SevenNet-l3i5 (machine-learned potential) predicts that MoHfN2 [P-6m2, No. 187] (remark: without LO-TO splitting) has an ω_max(Γ) of 695 1/cm. PBEsol gives SnNiAuIn [P3m1, No. 156] (remark: without LO-TO splitting) an ω_max(Γ) of 230 1/cm. PET-MAD-S 1.6 (machine-learned potential) gives CdSnSbBi [R3m] (remark: without LO-TO splitting) an ω_max(Γ) of 184 1/cm. PET-OMat-S (machine-learned potential) gives Ti2CrN3 [I4/mmm] (remark: without LO-TO splitting) an ω_max(Γ) of 586 1/cm. rVV10 predicts that MoSeTe [P63mc] (remark: without LO-TO splitting) has an ω_max(Γ) of 302 1/cm. PET-OMAD-S (machine-learned potential) gives Sn3GeSi2 [Imm2, No. 44] (remark: without LO-TO splitting) an ω_max(Γ) of 336 1/cm. PBE+D3(BJ) predicts that Ga2TeSe [P-3m1, No. 164] (remark: without LO-TO splitting) has an ω_max(Γ) of 289 1/cm. CHGNet 0.3.0 (machine-learned potential) gives WHfO4 [Cmmm, No. 65] (remark: doubtful: it relaxed to a cell whose proportions differ from the given one's by over 8%; without LO-TO splitting) an ω_max(Γ) of 632 1/cm. SevenNet-0 (machine-learned potential) predicts that PdNiSi2 [Pmn21] (remark: doubtful: it relaxed to a cell whose proportions differ from the given one's by over 8%; without LO-TO splitting) has an ω_max(Γ) of 372 1/cm. PET-OMat-S (machine-learned potential) predicts that NiCoB2 [P21/m, No. 11] (remark: without LO-TO splitting) has an ω_max(Γ) of 715 1/cm. PBE gives PdNiZn2 [Pmmm] (remark: without LO-TO splitting) an ω_max(Γ) of 220 1/cm. PET-OMat-S (machine-learned potential) predicts that W2MoSi6 [Immm] (remark: without LO-TO splitting) has an ω_max(Γ) of 447 1/cm. SevenNet-0 (machine-learned potential) gives Ni2GeSi [P21/m] (remark: without LO-TO splitting) an ω_max(Γ) of 338 1/cm. PET-MAD-S 1.6 (machine-learned potential) predicts that Cd5S2SeTe2 [R3m, No. 160] (remark: without LO-TO splitting) has an ω_max(Γ) of 279 1/cm. PET-OMat-S (machine-learned potential) predicts that CdLi2SiGe2 [R3m, No. 160] (remark: without LO-TO splitting) has an ω_max(Γ) of 341 1/cm. MACE-MPA-0 (machine-learned potential) gives Al2PAs [Pmn21, No. 31] (remark: without LO-TO splitting) an ω_max(Γ) of 405 1/cm.